DFT results

Crystal; Symmetry; Method; Bulk elastic modulus [GPa]
Li3NbO4; C2/m; GGA-PBEsol; 99